LDA gives CdAsP in I212121 an energy of mixing from CdAs2 and CdP2 in the I4122 structure of 23.07 meV/atom.